Calculations on a Se-on-Ge antisite in K2GeSe3 in P-1 with r2SCAN+rVV10 with HSE06 band edges yield an emission width at 300 K (hole capture at charge -1) of 0.49 eV.
Calculations on a missing Mg atom in BaCaMgAsP in Cmc2_1 with HSE06 (remark: further charges may be stable) yield a transition level above valence band (+4/+3) of 0.12 eV, a transition level below conduction band (+4/+3) of 1.19 eV, a transition level above valence band (+3/-2) of 0.15 eV and a transition level below conduction band (+3/-2) of 1.17 eV.
With HSE06, we obtain for a missing Cl atom in C21H14BrClN2 in P-1 a transition level above valence band (0/-1) of 3.42 eV and a transition level below conduction band (0/-1) of 0.60 eV.
With HSE06, we obtain for Al on Si's site next to interstitial H in β-Si3N4 in P63/m a transition level above valence band (0/-2) of 4.02 eV and a transition level below conduction band (0/-2) of 1.76 eV.
With r2SCAN+rVV10, we obtain for the (10-14) facet of NaDySe2 in R-3m (outermost layer NaDySe2, subsurface NaDySe2) (remark: 4f levels left out) a tensile surface stress averaged over directions of 0.6 N/m.
Calculations on the (001) facet of Cs3MnO3 in P-1 (outermost layer O, subsurface Cs, from the bulk band edges) with HSE06 (remark: The ionisation energy lies outside the usual range, so it may be wrong) yield an electron affinity of -0.90 eV.
Calculations on the (100) facet of YbNi4Cd in F-43m (outermost layer a half-occupied layer of Cd, subsurface 2 Ni) with r2SCAN yield a moment within spheres of topmost atoms (Yb) of 0.40 μB.
With r2SCAN with HSE06 band edges, we obtain for a Be-on-Zn antisite in ZnBe2Se3 in Cc (growth conditions giving the lowest defect formation energy) a formation energy with Fermi level at valence band top (charge 0) of 0.04 eV and a formation energy with Fermi level at valence band top (charge -2) of 7.45 eV.
Calculations on a Li-for-Ca substitution in antiperovskite Ca3SnO with DD-RSH-CAM yield a transition level above valence band (0/-1) of 0.00 eV and a transition level below conduction band (0/-1) of 0.19 eV.
Calculations on a Li-for-Ca substitution in CaZn3O4 in Cm (growth conditions giving the lowest defect formation energy) with r2SCAN with HSE06 band edges yield a formation energy with Fermi level in mid gap of 0.05 eV.
With DD-RSH-CAM, we obtain for a Ga-on-Mg antisite in AgMg2GaS4 in I-42m (remark: further charges may be stable) a transition level above valence band (+1/-1) of 3.60 eV and a transition level below conduction band (+1/-1) of 0.51 eV.
Calculations on an Y-for-Al substitution adjacent to a N-for-O substitution in sapphire (Al2O3) with PBE0 yield a metastable transition level above valence band (+2/+1) of 1.46 eV.